DFT results

[r2SCAN] Sr4Zn3In [Pmm2, no. 25]: elastic stiffness constant C11 = 55.7 GPa, elastic stiffness constant C12 = 22.6 GPa, elastic stiffness constant C13 = 18.3 GPa, elastic stiffness constant C22 = 29.3 GPa, elastic stiffness constant C23 = 23.0 GPa, elastic stiffness constant C33 = 33.9 GPa
[r2SCAN+rVV10] C38H34N6O2 [P-1, no. 2]: m*_DOS (electrons) = 5.3 m_0, conduction-band effective DOS at room temperature = 3e+20 cm^-3, splitting between the lowest and second-lowest conduction bands = 1.27 eV, effective hole mass = 2.1 m_0, valence-band density-of-states effective mass = 5.0 m_0, Nv at room temperature = 2.8e+20 cm^-3
[r2SCAN+U] Li4MnCr3O8 [C2/m, no. 12]: ⟨V_Bader⟩(Li) = 2.9 Å³, ⟨V_Bader⟩(Mn) = 7.6 Å³, ⟨V_Bader⟩(Cr) = 7.5 Å³, ⟨V_Bader⟩(O) = 12.4 Å³
[r2SCAN] Mn2FeSi [I4/mmm, no. 139]: Mn 3d contribution to N(EF) in states per eV per Mn atom = 0.44, Fe 3d contribution to N(EF) in states per eV per Fe atom = 0.42, Si 3p contribution to N(EF) in states per eV per Si atom = 0.17